Simulation summary

formula & symmetry & case & method & remark & result \\
\hline
hexagonal TaRu$_3$(0001) surface & No. 194 & 8.7 Å thick layer & r²SCAN & - & specific surface energy 2.35 J/m2 \\
tetragonal Na$_2$Fe$_2$OSe$_2$(100) surface & No. 139 & 8.0 Å thick layer & PBEsol+DMFT & - & largest lasting magnetic moment of any d shell in the paramagnetic regime 3.542 Bohr magnetons; maximum instantaneous local moment of a d shell 3.600 Bohr magnetons \\
tetragonal ordered Ta$_{0.5}$Nb$_{0.5}$W$_{0.5}$Mo$_{0.5}$(110) surface & No. 99 & 11.3 Å thick layer & vdW-DF-C09 & - & density of electronic states g(E) within roughly 0.2 eV on either side of the Fermi level 0.815 states/eV per atom \\
hexagonal FrCoF$_3$ & No. 194 & $\mathrm{Cu_{Co}}$, site fraction 1/6 & r²SCAN & doubtful: the run may have ended in a false, metastable or unconverged electronic or spin state & maximum local spin moment 2.773 Bohr magnetons \\
orthorhombic Ag$_2$HgGeSe$_2$Te$_2$(110) surface & No. 42 & 6.1 Å thick layer & GAM & doubtful: the cells may differ in a second way, such as a distortion that only some of them made, so their differences needn't come from the stated change & ionization potential (IP) 5.20 eV \\
monoclinic InRhBr$_6$ & No. 5 & - & HSE06+D3 & - & volume per atom 29.8 Å^3/atom \\
trigonal GaAlNP(11$\bar{2}$0) surface & No. 156 & 3.5 Å thick layer & HSE06+D3(BJ) & - & ionization potential (IP) 6.30 eV \\
orthorhombic ordered AlAs$_{0.5}$Sb$_{0.5}$(010) surface & No. 26 & 14.4 Å thick layer & HLE16 & - & calculated band gap 1.25 eV \\
Pt2Ag & P-3m1 & (11-20) surface, 12.4 Å film & HISS & - & calculated band gap 0.00 eV \\
tetragonal ordered In$_{0.25}$Ga$_{0.5}$Al$_{0.25}$P & No. 111 & $\mathrm{Si_{Ga}}$, site fraction 1/8 & PET-OMat-S (machine-learned potential) & - & substitution energy 0.75 eV \\
orthorhombic CdGeAsP & No. 24 & - & HSE & - & calculated band gap 1.08 eV \\
GeSi3C3Sn & C2 & P substituting for C (site 4 of 4), 1 in 12 & HSE & - & substitution energy -0.62 eV \\